Calculated properties

## Cu2C [Pnnm]
PET-MAD-S 1.6 (machine-learned potential) results
remark: doubtful: it relaxed to a cell whose proportions differ from the given one's by over 8%
lowest Γ-point phonon frequency excluding acoustic modes (imaginary reported as negative): 61.50 cm^-1

## monoclinic Ti3CoSi3Ge [Pm]
PET-OMat-S (machine-learned potential) results
lowest Γ-point phonon frequency excluding acoustic modes (imaginary reported as negative): 114.9 cm^-1